Calculations on lakargiite (calcium zirconate) with r2SCAN, with faces that a learned potential relaxed and DFT didn't yield an E_f (5 nm NP, from slabs relaxed by MLIP, not DFT) of -3.438 eV atom⁻¹.